Within rev-vdW-DF2, the surface step MoCl₅* + SiCl₃* → MoCl₄* + SiCl₄* at Si-terminated MoSi₂(101̄1) in its hexagonal phase (remark: the surface itself rearranges; further bonds break past the saddle) is found to have a Mo–Cl distance in the transition state, breaking bond of 3.83 angstrom, a Cl-Si bond length in the transition state (forming bond) of 2.54 angstrom, a TS imaginary mode frequency with a frozen slab (absolute value) of 120 cm^-1, a net Bader charge on the adsorbate in the activated complex of -2.30 e and a ZPE correction to the forward barrier of -0.03 eV.

the surface reaction MoOCl₄_ad → MoOCl₃_ad + Cl_ad on Si-terminated Mo₃Si(110) in the presence of 17.7 coadsorbed Mo per nm² (1.35 nm² cell) was studied in rev-vdW-DF2, where its Mo–Cl distance in the transition state, breaking bond equals 3.04 angstrom, its TS imaginary mode frequency with a frozen slab (absolute value) equals 45 cm^-1, its net Bader charge on the adsorbate in the activated complex equals -2.04 e and its ZPE correction to the forward barrier equals -0.01 eV.